First-principles data

| Crystal | Case | Theory | Remark | Result |
|---|---|---|---|---|
| bare Pt(111) | surface Pt atom (bonded to 9 Pt, and to F of the adsorbate; 0.1 Å above the adsorbate-free surface's top heavy atom) beside adsorbed atomic F, coverage 0.94 per nm² | PBEsol ΔSCF on r2SCAN+rVV10 geometries | its lab check passed, but had no case like this | Pt 4f7/2 BE (vs. E$_{F}$, one-point calibration to experiment) 71.43 eV; E$_{B}$(Pt 4f7/2) − E$_{B}$(substrate Pt 4f7/2) 0.37 eV |
| bare Si(100) p(2×2) surface with tilted dimers | Pt atom (bonded to 5 C, and to Si of the surface) of intact adsorbed Pt(MeCp)Me3, at a coverage of 0.85/nm² | HSE06 ΔSCF on r2SCAN+rVV10 geometries | its lab check passed, but had no case like this; partly dissociated, with a bond stretched by over 18%; its calibration, in a metal, may not carry over; at best metastable, as a reacted form is lower; less sure for a transition metal in a compound | Pt 4f7/2 binding energy (referenced to the vacuum level of the adsorbate-free surface, calibrated to one measured line) 77.95 eV |